α-cristobalite SiO2(101) surface with 4.9 single silanols/nm², etch step (*O)2SnF2 + HF(g) + H2O(g) → (*O)SnF3···*OH + H2O(g) (HF adding across the Sn-O back bond, with H2O as the proton's relay; once the site has reacted with 1 HF; Sn in place of the reacting Si atom; the site also has a dative bond to *OH), lateral cell size: 1.63 nm²
functional: r2SCAN+rVV10
remark: the saddle covers only a later part of the step
zero-point correction to the activation barrier (from the adsorbed state): -0.06 eV